{"compound": "AlIr", "space_group": "Pm-3m, #221", "system": "scandium diffusing by the vacancy mechanism, occupying the Al lattice site, associated with a missing Al atom", "method": "PBEsol on r²SCAN geometries", "remark": "not checked against measurements", "solute-vacancy binding energy (positive if they attract) [eV]": 0.00}
{"compound": "amorphous multicomponent oxide with In, Ga and Zn cations in a mole ratio of 1:1:4", "system": "O atom (neighbours Zn at 1.88 Å (which has 3 O), Zn at 1.99 Å (4 O), In at 2.22 Å (5 O), In at 2.39 Å (6 O); 2.98 Å from the defect) at an O vacancy (charge +2; the missing O was bonded to 1 Ga and 2 Zn; nearest metals Zn at 2.1 Å, Zn at 2.3 Å, Ga at 2.9 Å, Zn at 3.1 Å and Zn at 3.2 Å)", "method": "HSE06 ΔSCF on r²SCAN geometries", "remark": "not checked against measurements; a learned potential made the glass; without the cell's charged background, about 0.2 eV higher per unit of positive charge", "core-level O 1s binding-energy shift (relative to its element's mean in the defect-free film) [eV]": 0.27}
{"compound": "bare Pd(111)", "system": "N atom (in NH2; bonded to 2 H, and to 2 Pd of the surface) of the adsorbed product of the step NH3 → NH2* + H* (NH3 dissociates at a bond to H), coverage 0.95 per nm²", "method": "RPBE ΔSCF on r²SCAN+rVV10 geometries", "remark": "the product may have lower forms", "core-level N 1s binding energy (from the Fermi level, calibrated to one measured line) [eV]": 397.80}
{"compound": "amorphous In-Zn oxide (In:Zn = 1:5)", "system": "In atom (bonded to 4 O; 3.93 Å from the defect) at an O vacancy (charge +2; the missing O was bonded to 2 In and 2 Zn; nearest metals In at 2.4 Å, In at 2.5 Å, Zn at 2.6 Å, Zn at 2.6 Å and Zn at 3.4 Å)", "method": "LAK on r²SCAN geometries", "remark": "such values missed their lab check, which had only other elements; a learned potential made the glass", "quadrupole coupling C_Q of ¹¹⁵In [MHz]": -225}
{"compound": "monoclinic HfO2", "space_group": "P21/c", "system": "Ba on Hf's site next to C on O's site, charge +1, spin 1/2, on the O site with 3 Hf at a mean 2.08 Å, about C1 symmetry, nucleus: C with 2 O at 1.40 to 1.42 Å and 2 Hf at 2.37 to 2.46 Å, part of the defect and with the most spin", "method": "HSE", "remark": "this charge is never the stable one", "principal ¹³C hyperfine value (smallest in size) [MHz]": 39.1, "principal ¹³C hyperfine value (middle in size) [MHz]": 41.2, "principal ¹³C hyperfine value (largest in size) [MHz]": 245, "core-polarization part of the isotropic ¹³C hyperfine coupling [MHz]": -76.9}
{"compound": "short-circuited RhAl/PbZr0.5Ti0.5O3/RhAl (001) heterostructure with Rh-terminated RhAl and with PbZr0.5Ti0.5O3 in the tetragonal P4mm phase", "system": "17 cation planes thick, ending in PbO, ordered alloy, CsCl-type RhAl strained to fit the film, abrupt single-domain model, planes counted from the interface that the polarization points away from", "method": "r²SCAN+rVV10", "remark": "not checked against measurements; the electrode is strained by up to 5.2%", "out-of-plane polar cation-anion offset in cation plane 7 [Å]": 0.47, "out-of-plane polar cation-anion offset in cation plane 8 [Å]": 0.35, "out-of-plane polar cation-anion offset in cation plane 9 [Å]": 0.47, "out-of-plane polar cation-anion offset in cation plane 10 [Å]": 0.35, "out-of-plane polar cation-anion offset in cation plane 11 [Å]": 0.47, "out-of-plane polar cation-anion offset in cation plane 12 [Å]": 0.35}
{"compound": "bare Al(111)", "system": "Ni atom (in C3NiO3; bonded to 3 C, and to 3 Al of the surface) of the adsorbed product of the step Ni(CO)4 → Ni(CO)3* + CO*, coverage 0.91 per nm²", "method": "RPBE ΔSCF on r²SCAN+rVV10 geometries", "remark": "its lab check passed, but had no case like this; its calibration, in a metal, may not carry over; the product may have lower forms; less sure for a transition metal in a compound", "core-level Ni 2p3/2 binding energy (from the Fermi level, calibrated to one measured line) [eV]": 854.88}
{"compound": "Ni3Si", "space_group": "Pm-3m", "system": "(100) surface, L12 structure, 17.3 Å slab, relaxed in the 1×1 cell, cut between atomic planes 1.73 Å apart, with Ni and Si outermost on one side and Ni on the other, on the side cut with Ni and Si outermost, for the Si atom 0.20 Å below the outermost atom", "method": "r²SCAN", "remark": "r2SCAN probably overstates the clean faces' magnetism", "outward displacement from the bulk site [Å]": -0.12, "lateral displacement from the bulk site [Å]": 0.00, "Bader charge [e]": 0.30, "shortest Si-Ni distance [Å]": 2.346, "atomic magnetic moment [μB]": 0.00}